With DFT (PBEsol), we obtain for Mo5Nb3CN7 in Pm, no. 6 an electronic density of states near the Fermi level (within about 0.4 eV) of 0.303 states/eV per atom.
Calculations on ordered MgHfSb0.5As0.5 in Cmcm, no. 63 with HSE06 hybrid DFT yield an electronic density of states near the Fermi level (within about 0.4 eV) of 0.362 states/eV per atom and a mixing energy relative to MgHfSb and MgHfAs in the I4/mmm structure of 19.52 meV per atom.
With HSE06 hybrid DFT, we obtain for a neutral vacancy on the F sublattice in TiTl2FCl4 in P4/mmm, no. 123 (vs. pure elements, 32 atoms/cell) (remark: doubtful: it includes the strain energy of another functional's geometry) a formation enthalpy of 6.21 eV.
Calculations on NiCo5Mn6 in Immm, no. 71 with r2SCAN meta-GGA yield a length of lattice vector a of 4.037 Å, a cell parameter along the b axis of 5.710 Å, a c lattice constant of 12.10 Å, a density of 8.129 g/cm³, a mean distance to the closest neighbouring atom of 2.464 Å and a minimum interatomic distance of 2.458 Å.